DFT results

cubic Al<sub>2</sub>RuTi (F-43m) (pressure: 4 GPa) was studied in B1WC, where its V/N equals 13.7 Å³ per atom.

Within r2SCAN meta-GGA, tetragonal SnHf<sub>2</sub> (I4/mcm) is found to have a V/N of 22.1 Å³ per atom.

monoclinic Pd<sub>4</sub>YNdLa<sub>2</sub> (Cm) was studied in rVV10+U, where its V/N equals 25.1 Å³ per atom.

Within vdW-DF3-opt2, monoclinic PdTlKCl<sub>3</sub>Br (Pm) is found to have a V/N of 29.8 Å³ per atom.

ZnPd2Cu (Fm-3m) (-0.8% biaxial strain in the (110) plane) was studied in HSE06 hybrid DFT, where its V/N equals 13.6 Å³ per atom.

FeSi-type ruthenium monosilicide (P2<sub>1</sub>3) (+1.5% (001) biaxial strain) was studied in r2SCAN meta-GGA, where its V/N equals 13.2 Å³ per atom.

Within GFN1-xTB (tight binding), rhombohedral ordered AlP<sub>0.75</sub>As<sub>0.25</sub> (R3m) is found to have a V/N of 21.5 Å³ per atom.

Fe6Al3VSi2 (Cmmm) was studied in HSE06 hybrid DFT, where its V/N equals 10.8 Å³ per atom.